Computed values

Cu2CdSiS4 (Pmn21), Ge substituting for Si, 1 in 4 by r2SCAN → unit cell dimension a 7.633 Å, b-axis lattice constant 6.465 Å, c lattice constant 6.253 Å, doped-site bond distance d$_{avg}$, averaged over the 4 nearest neighbours 2.241 Å, ΔV/V (per-atom volumes) 0.906 %
NaLi$_{3}$Ca$_{4}$Tl$_{4}$Sn$_{4}$ (P$\bar{4}$3m, cubic) by r2SCAN → crystallographic density D$_{x}$ 5.980 g cm⁻³, average nearest-neighbor distance ⟨d$_{NN}$⟩ 3.198 Å, unit cell dimension a 7.462 Å, mean interatomic distance between sodium and its 8 nearest neighbouring atoms 3.297 Å, mean interatomic distance between lithium and its 8 nearest neighbouring atoms 3.210 Å
Nb$_{2}$WTiC$_{4}$ (R3m, rhombohedral), (11$\bar{2}$0) face, film thickness 7.7 Å by HSE06 → theoretical E$_{g}$ 0.00 eV
Hf2ZrC3 (P-3m1) by SCAN → density of electronic states g(E) within roughly 0.4 eV on either side of the Fermi level 0.135 states/eV per atom
TiPd$_{5}$Sb (P4/mmm, tetragonal), neutral titanium monovacancy, 28 atoms/cell by r2SCAN → density of electronic states g(E) within roughly 0.4 eV on either side of the Fermi level 0.336 states/eV per atom
Sc$_{3}$Cu$_{2}$Ga$_{3}$ (Cmcm, orthorhombic), gallium-site tin (10-fold site), 1 out of 18 by r²SCAN+SOC (remark: doubtful: it includes the strain energy of another functional's geometry) → energy of substitution 0.28 eV
Mg$_{2}$HfZn$_{3}$, (101) surface slab, ~12 Å slab cut parallel to {310} of the cubic parent structure, with In occupying the outermost Mg sites by PBEsol → work function 4.37 eV
CaInO$_{2}$Cl (C2/m, monoclinic) by LDA (remark: doubtful: it includes the strain energy of another functional's geometry) → ΔH$_{f}$ -2.33 eV atom⁻¹